BLYP+U gives MnBiS$_{2}$Cl [C2/m] a m$_{h}$* (harmonic average over directions) of 0.719 m₀ and a largest atomic spin magnetic moment of 4.594 μB.

DFT-PBEsol gives CsHgAs$_{3}$O$_{6}$ [R3] a m$_{h}$* (harmonic average over directions) of 0.926 m₀.

RPBE gives In$_{5}$AlP$_{6}$ [Cm] (ε_[001] = +1.5%, uniaxial) a m$_{h}$* (harmonic average over directions) of 0.191 m₀.

MS2 gives PbAl$_{2}$HfO$_{6}$ [P4/mmm] a m$_{h}$* (harmonic average over directions) of 0.443 m₀.

DFT-PBE predicts that AgLi$_{2}$F$_{3}$ [I4/mmm] has a m$_{h}$* (harmonic average over directions) of 1.206 m₀.

DFT-PBEsol predicts that ordered LiTa$_{0.5}$Nb$_{0.5}$O$_{3}$ [R3] ((10-10) biaxial strain, ε = +1.5%) (remark: doubtful) has a m$_{h}$* (harmonic average over directions) of 1.758 m₀.

DFT-PBE predicts that KAuBr$_{2}$ [P-3m1] has a m$_{h}$* (harmonic average over directions) of 1.050 m₀.

rSCAN gives SrAl2ZrO6 [P4/mmm] a m$_{h}$* (harmonic average over directions) of 0.811 m₀.

DFT-PBE gives ordered Sc$_{0.375}$In$_{0.25}$Al$_{0.375}$N [Cm] ((010) biaxial strain, ε = +0.75%) a m$_{h}$* (harmonic average over directions) of 0.508 m₀, a strain-induced change in total energy of 1.048 meV per atom and a mean in-plane stress σ$_{∥}$ (positive = tensile) of 2.188 GPa.

DFT (LDA) predicts that ordered Sn$_{0.2}$Si$_{0.8}$C [I-4] has a m$_{h}$* (harmonic average over directions) of 0.503 m₀.

DFT-PBE gives MgCd2ZnSe4 [I-4] (+2.4% biaxial strain in the (001) plane, other dimensions held) a m$_{h}$* (harmonic average over directions) of 0.249 m₀, a strain-induced change in total energy of 8.714 meV per atom and a mean in-plane stress σ$_{∥}$ (positive = tensile) of 2.201 GPa.

SCAN gives ordered Al$_{0.75}$Ga$_{0.25}$Sb$_{0.5}$As$_{0.5}$ [Cmm2] ((001) biaxial strain, ε = +2.4%) a m$_{h}$* (harmonic average over directions) of 0.138 m₀.

DFT-PBE gives ordered MgSn$_{0.5}$Ge$_{0.5}$N$_{2}$ [Pc] a m$_{h}$* (harmonic average over directions) of 0.501 m₀.

DFT-PBEsol gives Mg$_{2}$CdZn$_{3}$O$_{6}$ [Cm] (remark: doubtful) a m$_{h}$* (harmonic average over directions) of 0.650 m₀.

DFT-r2SCAN predicts that In$_{2}$Ge$_{2}$O$_{5}$ [P-3m1] has a m$_{h}$* (harmonic average over directions) of 1.209 m₀.

DFT-PBE predicts that Sr2HfSnO6 [C2/m] (at 4 GPa) (remark: doubtful) has a m$_{h}$* (harmonic average over directions) of 2.103 m₀.